First-principles data

1. monoclinic Pb3S2Se(010) slab [P21/m, #11], 12.0 Å thick: r2SCAN+rVV10 electron affinity 3.06 eV
2. HfTiS2Se2 [C2/m], sheet, 1 layer: r2SCAN+D3(BJ) electron affinity 5.51 eV